Simulation summary

compound; symmetry; case; theory; result
α-AgMgSb; -; substitutional tellurium on the antimony site (TeSb), 1/8 substitution; r²SCAN; density of states within about 0.4 eV of the Fermi level 0.153 states/eV per atom
Ca2RuZn6; P-3m1; (0001) surface, 17.4 Å film; HISS; work function 3.62 eV